DFT results

| compound | space group | case | theory | remark | lowest optical phonon frequency at Γ (imaginary shown as negative) [cm^-1] |
|---|---|---|---|---|---|
| ordered Hf₀.₇₅Ti₀.₂₅S₂ | P4̄m2 | - | MACE-MPA-0+D3(BJ) (machine-learned potential) | - | -31.10 |
| ordered WSe₀.₅Te₁.₅ | P3m1 | at 4.5 gigapascals | LDA | - | 38.21 |
| anatase HfO2 | I41/amd | -0.5% biaxial strain in the (001) plane | MACE-MPA-0+D3(BJ) (machine-learned potential) | - | 101.2 |
| ordered Mg₀.₅Zn₀.₅Se | R3m | - | RPBE | - | 61.95 |
| Na₂NiO₂ | Immm | - | PBE | - | 129.4 |
| BaTeO4 | F-43m | - | MACE-MPA-0 (machine-learned potential) | - | -193.4 |
| TaRuCoAl | P4mm | - | PET-OMAD-S (machine-learned potential) | - | 147.3 |
| Hg4ICl7 | Pm | - | PET-OMat-S (machine-learned potential) | doubtful: it relaxed to a cell whose proportions differ from the given one's by over 8% | -107.5 |
| ordered GeZr₀.₅Ti₀.₅O₃ | Fm3̄m | - | BLYP | - | -238.7 |
| CsLiCrO₄ | F4̄3m | (111)-plane biaxial strain: +1.5% | PBE | - | -27.29 |
| Mg2Pb | Fm-3m | on the lattice of Mg2Sn | r2SCAN | - | 186.3 |
| Si | - | sheet | BLYP | - | -132.3 |